Si dangling bond (backed by two Ge and one O) with added OH near the interface of HfO2/SiO2 on Si0.75Ge0.25(001) strained to Si, 0.4 Å deep in Si₀.₇₅Ge₀.₂₅ from interface 4, the bottom (001) face of Si₀.₇₅Ge₀.₂₅ in contact with SiO₂
functional: HSE
remark: one site in one model; the site was built around H, so may be tight; a lower structure may be missing; not checked against measurements
free-radical OH binding energy (positive for binding), total charge 0 unchanged: 5.20 eV
binding energy (positive if bound) relative to a free OH radical (Fermi level at the VBM of Si0.75Ge0.25): 5.20 eV
binding energy (positive if bound) relative to a free OH radical (Fermi level at mid-gap of Si0.75Ge0.25): 5.20 eV
binding energy (positive if bound) relative to a free OH radical (Fermi level at the CBM of Si0.75Ge0.25): 4.98 eV

As dangling bond (backed by one Al, one Ga and one In) with added OH near the interface of Al2O3 on As-terminated In0.5Ga0.5As(001), in In₀.₅Ga₀.₅As, 0.8 Å from the lower As-terminated In₀.₅Ga₀.₅As(001)/Al₂O₃ interface (no. 2)
functional: r²SCAN
remark: one site in one model; the site was built around H, so may be tight; a lower structure may be missing; the passivant doesn't stay bonded at the defect; the defect moves or rebonds away from this site; not checked against measurements
free-radical OH binding energy (positive for binding), total charge -1 unchanged: 3.68 eV
binding energy (positive if bound) relative to a free OH radical (Fermi level at the CBM of In0.5Ga0.5As): 3.68 eV

Ge dangling bond (backed by three Ge) with added OH near the interface of Al2O3 on Ge(001), in the germanium layer, 0.5 Å away from interface 2 with Al₂O₃, bottom (001) face
functional: HSE
remark: one site in one model; the site was built around H, so may be tight; a lower structure may be missing; not checked against measurements
free-radical OH binding energy (positive for binding), total charge 0 unchanged: 3.55 eV
binding energy (positive if bound) relative to a free OH radical (Fermi level at the VBM of Ge): 3.55 eV
binding energy (positive if bound) relative to a free OH radical (Fermi level at mid-gap of Ge): 3.29 eV
binding energy (positive if bound) relative to a free OH radical (Fermi level at the CBM of Ge): 2.96 eV

Ge dangling bond (backed by two Ge and one O) with added OH near the interface of HfO2 on Ge(001), in the germanium layer, 0.3 Å away from interface 2 with HfO₂, bottom (001) face
functional: r²SCAN
remark: one site in one model; the site was built around H, so may be tight; a lower structure may be missing; the passivant also bonds to other atoms; includes a wider rearrangement of the stack; not checked against measurements
free-radical OH binding energy (positive for binding), total charge 0 unchanged: 4.06 eV
binding energy (positive if bound) relative to a free OH radical (Fermi level at the VBM of Ge): 3.90 eV
binding energy (positive if bound) relative to a free OH radical (Fermi level at mid-gap of Ge): 3.77 eV
binding energy (positive if bound) relative to a free OH radical (Fermi level at the CBM of Ge): 3.64 eV

interface between Si₄O₅N₂ and Si(001), Si dangling bond (backed by three Si, a centre of the Pb family) with added OH near the interface, 0.9 Å deep in Si, measured from interface 1
functional: HSE
remark: one site in one model; the site was built around H, so may be tight; a lower structure may be missing; not checked against measurements
free-radical OH binding energy (positive for binding), total charge 0 unchanged: 3.79 eV
binding energy (positive if bound) relative to a free OH radical (Fermi level at the VBM of Si): 3.79 eV
binding energy (positive if bound) relative to a free OH radical (Fermi level at mid-gap of Si): 3.79 eV
binding energy (positive if bound) relative to a free OH radical (Fermi level at the CBM of Si): 3.74 eV

In dangling bond (backed by two As and one O) with added OH near the interface of HfO2 on In-terminated InAs(001), 0.2 Å below interface 1 on the InAs side, top HfO₂/cation-terminated InAs(001) interface
functional: HSE
remark: one site in one model; the site was built around H, so may be tight; a lower structure may be missing; the passivant also bonds to other atoms; a nearby site is lower; a lower state of another sort isn't counted; not checked against measurements
free-radical OH binding energy (positive for binding), total charge 0 unchanged: 3.80 eV
binding energy (positive if bound) relative to a free OH radical (Fermi level at the VBM of InAs): 2.79 eV
binding energy (positive if bound) relative to a free OH radical (Fermi level at mid-gap of InAs): 2.91 eV
binding energy (positive if bound) relative to a free OH radical (Fermi level at the CBM of InAs): 3.04 eV

Si dangling bond (backed by three N) with added OH near the interface of Si3N4 on the polar faces of GaN, a-Si₃N₄/GaN(0001̄) N-face, interface 2, 1.0 Å into the a-Si₃N₄
functional: r²SCAN
remark: one site in one model; the site was built around H, so may be tight; a lower structure may be missing; not checked against measurements
free-radical OH binding energy (positive for binding), total charge 0 unchanged: 5.66 eV
binding energy (positive if bound) relative to a free OH radical (Fermi level at the VBM of GaN): 3.29 eV
binding energy (positive if bound) relative to a free OH radical (Fermi level at mid-gap of GaN): 4.47 eV
binding energy (positive if bound) relative to a free OH radical (Fermi level at the CBM of GaN): 5.65 eV

Si dangling bond (backed by three O) with added OH near the interface of nitrided SiO2 on Si(001), 5.9 Å deep in a-SiO₂, measured from interface 1
functional: HSE
remark: one site in one model; the site was built around H, so may be tight; a lower structure may be missing; not checked against measurements
free-radical OH binding energy (positive for binding), total charge 0 unchanged: 5.54 eV
binding energy (positive if bound) relative to a free OH radical (Fermi level at the VBM of Si): 5.36 eV
binding energy (positive if bound) relative to a free OH radical (Fermi level at mid-gap of Si): 5.54 eV
binding energy (positive if bound) relative to a free OH radical (Fermi level at the CBM of Si): 5.54 eV